| Crystal | Space group | Case | Method | Remark | Result |
|---|---|---|---|---|---|
| diamond cubic Si | Fd-3m | Te on Si's site next to interstitial C, charge +2, C1 symmetry, local vibrational mode: the 3rd highest of 5, mostly of atoms other than the defect's C | PBEsol at r2SCAN's lattice | - | harmonic vibrational frequency (64-site supercell, single k-point) 546 cm⁻¹ |
| a-SiO2 with 4.1 surface OH sites per nm² | - | band of the O-H stretch of hydrogen-bonded OH bonded to Si (one mode per cell) at the reacting site before the step O-H* + (O)2HfCl2* → (O)3HfCl* + HCl (earlier: HfCl4 binds at O-H and loses Cl as HCl, then the grafted group loses Cl as HCl to another O-H), 1.5 nm² supercell | GGA-PBEsol | such values missed their lab check in r2SCAN+rVV10; one small patch, and a learned potential made the glass | band position (harmonic approximation) 3414 cm⁻¹ |